Calculated properties

crystal & space group & case & method & remark & result & measured \\
\hline
β-SeO₂ & - & iron atom occupying a selenium lattice site (site 1 of 2), 25% Fe & rVV10 & - & net μ_spin per cell 4 μ_B; largest atomic spin magnetic moment 2.727 μ_B & - \\
KAg₂PSe₄ & I-42m & (100) surface, 13.7 Å film & LDA & - & electron affinity χ 4.1 eV & - \\
Mo₃S₅Te & Cm & - & vdW-DF & - & orientationally averaged effective hole mass (harmonic average) 0.993 m₀ & - \\
MgRuNiGa & F-43m & (110) surface, 6.3 Å film & HSE06 & - & electron work function 4.4 eV & - \\
Ba₂MgP₂ & Cmc2₁ & (100) surface, 6.6 Å film & HSE06 & - & ionisation energy 3.4 eV & - \\
Cr9Co2Ir & Immm & - & MACE-MPA-0 (machine-learned potential) & - & E_f 0.1 eV atom⁻¹ & - \\
Yb₉Si₁₃Ge₂ & R3 & far pair & r2SCAN-L & doubtful & density of states within about 0.4 eV of the Fermi energy 0.366 states/eV per atom & - \\
LiNbO3-type MgTiO3 & R3c & Ir substituting for Ti, 25% Ir & PBEsol0 & doubtful & computed largest eigenvalue gap in the neighborhood of the Fermi level 2.124 eV; computed energy gap between occupied and unoccupied states 2.124 eV & undoped MgTiO3 (geikielite, R-3): band gap = 3.7 eV \\